With PBEsol on HSE06 geometries, we obtain for an In–vacancy defect pair (In_Ga–Vac_Ga) in β-gallia (charge -1, spin 1, on the Ga site with 4 O at a mean 1.84 Å and the Ga site with 6 O at a mean 2.00 Å, about Cs symmetry, nucleus: Ga with 6 O at 1.92 to 2.10 Å, 8.52 Å from the atom with the most spin, mean of 2 alike) a quadrupole coupling eQVzz/h of ⁶⁹Ga of 11.6 MHz and a net spin on the atom (in its Voronoi cell) of -0.005 electrons.
With HSE06 hybrid DFT, we obtain for a Ca–S defect pair (Ca_Ga–S_N) in wurtzite gallium(III) nitride in No. 186 (charge +1, spin 1/2, about Cs symmetry, nucleus: Ga with 4 N at 1.93 to 1.95 Å, 3.34 Å from the atom with the most spin) a quadrupole coupling eQVzz/h of ⁶⁹Ga of -4.09 MHz, a field-gradient asymmetry η of 0.46, a net spin on the atom (in its Voronoi cell) of -0.002 electrons, a net s spin on the atom (in its PAW sphere) of -0.001 electrons and a net p spin on the atom (in its PAW sphere) of -0.001 electrons.
With DD-PBE0 on HSE06 geometries, we obtain for a Ga–Sn defect pair (Ga_Si–Sn_Si) in low quartz (silicon dioxide) (charge 0, spin 1/2, about C1 symmetry, nucleus: Ga with 4 O at 1.75 to 1.98 Å, part of the defect, 1.98 Å from the atom with the most spin) a quadrupole coupling eQVzz/h of ⁶⁹Ga of 69.2 MHz and a net spin on the atom (in its Voronoi cell) of -0.007 electrons.
Calculations on Ga on Mg's site next to Ti on Mg's site in MgO in Fm-3m (charge 0, spin 1/2, about C2v symmetry, nucleus: Ga with 4 O at 2.08 to 2.24 Å, part of the defect, 2.62 Å from the atom with the most spin) with HSE06 hybrid DFT (remark: this charge is never the stable one) yield a quadrupole coupling eQVzz/h of ⁶⁹Ga of -34.7 MHz, a field-gradient asymmetry η of 0.06, a net spin on the atom (in its Voronoi cell) of -0.055 electrons, a net s spin on the atom (in its PAW sphere) of -0.075 electrons, a net p spin on the atom (in its PAW sphere) of 0.002 electrons and a net d spin on the atom (in its PAW sphere) of 0.004 electrons.
Calculations on a Ga–Ga defect pair (Ga_Al–Ga_Al) in alpha-aluminium oxide (charge -1, spin 1/2, about C1 symmetry, nucleus: Ga with 4 O at 1.98 to 2.27 Å, part of the defect and with the most spin) with r2SCAN on HSE06 geometries (remark: this charge is never the stable one) yield a quadrupole coupling eQVzz/h of ⁶⁹Ga of 21.7 MHz and a net spin on the atom (in its Voronoi cell) of 0.424 electrons.